Calculated properties

monoclinic AgSn3Te4 [P2/c] | r²SCAN+rVV10 | formation energy -0.23 eV per atom
hexagonal Cr3Mg2O8 [P6_3mc] | hybrid DFT (HSE06) | formation energy -2.20 eV per atom
triclinic Fe13Ge2 [P-1] | DFT (r2SCAN) | formation energy -0.04 eV per atom
rhombohedral Ga2Hg3Se6 [R3] | r²SCAN+rVV10 | formation energy -0.42 eV per atom
tetragonal CaIn5Ni [P4/mmm] | revTPSS | formation energy -0.26 eV per atom
Ca6N3HBr2 [P-3m1] | DFT (r2SCAN) | formation energy -1.41 eV per atom
tetragonal Cu2O5S2Sc2Sr3 [I4/mmm] | r²SCANh | formation energy -2.69 eV per atom
tetragonal Mo2Si [I4/mcm] | DFT (r2SCAN) | formation energy -0.32 eV per atom